aqueous equilibrium [Bi(C2H3N3)(H2O)7]³⁺ ⇌ [Bi(C2H3N3)(OH)(H2O)4]²⁺ + 2 H2O + H⁺, ligand, in any protonation state: 1,2,4-triazole by ωB97M-V/C-PCM//B3LYP-D4 with no outer waters and a literature proton hydration energy (remark: the same calculation in ωB97M-V/SMD missed its lab check) -> −log₁₀ Ka (T = 25 °C) -6.3
acid dissociation [MoO2(C6H7O7)(OH)] ⇌ [MoO2(C6H6O7)(OH)]⁻ + H⁺ in water, ligand, in any protonation state: citrate by ωB97M-V/SMD//B3LYP-D4 with 12 explicit outer waters (remark: this method missed its lab check; the method's mean absolute error on like measurements is 1.6 log units) -> −log₁₀ Ka (T = 25 °C) 0.7, ΔrG⦵(25 °C) 3.9 kJ/mol